(10-10)-oriented WCo4Al surface (P-3m1), 12.0 Å thin film; HISS; calculated bandgap energy: 0.00 eV
Sn3S3Se2Te (Cm); HSE12s+SOC; calculated bandgap energy: 0.54 eV
(11-20)-oriented SrIn2SnO6 surface (R-3), 11.1 Å thin film; HSE06; calculated bandgap energy: 3.31 eV
(001)-oriented KMnF3 surface (P21/m), 8.8 Å thin film; HSEsol (remark: not the ground state); calculated bandgap energy: 3.66 eV